ScAl7N8 (Cm), Ba on Al's site, an ordered alloy, on the 2a site with 4 N neighbours at a mean 1.91 Å; r2SCAN; distance from the Ba atom to its nearest neighbour, N (charge 0) 2.38 Å; displacement of the Ba atom from the lattice site (charge 0) 0.18 Å; distance from the Ba atom to its nearest neighbour, N (charge -1) 2.44 Å; displacement of the Ba atom from the lattice site (charge -1) 0.10 Å
B substituting for Si at the coincidence interface of tetragonal MoSi<sub>2</sub>(110) with bcc Ta(110), one solute atom per 1.06 nm², matched at 3:7 surface cells, rotated by 24.7°, Ta strained by 1.4% and -3.1%; r2SCAN (remark: not checked against measurements; an idealized interface, with no sites tried inside the Ta; the solute relaxes over 1 Å off that site); segregation energy from a substitutional site in bulk MoSi2 (negative if bound) (most stable site) -0.23 eV
titanium aluminum nitride TiAlN<sub>2</sub> (I4<sub>1</sub>/amd), Ar bound to the Al vacancy, Ar next to 6 N and 3 Ti and 5 Al, one Ti atom moved from its own site to a site of Al; r2SCAN+rVV10 on rescaled r2SCAN geometries (remark: not checked against measurements; the small cell strains the interstitial, raising its energy; the lone vacancy reconstructs, with one Ti atom moved from its own site to a site of Al); binding energy of interstitial Ar to the vacancy (positive if they attract, without zero-point energy) 5.52 eV; binding energy of interstitial Ar to the vacancy (positive if they attract, with zero-point energy from r2SCAN) 5.51 eV
Al diffusion along the coincidence interface of Ir(111) with Ti-terminated TiN(111), matched at 16:13 surface cells, rotated by 13.9°, TiN strained by 0.8% and 0.8%; RPBE (remark: the same calculation in r2SCAN missed its lab check; an idealized interface); energy of the substitutional Al above the most stable state of Al there 0.00 eV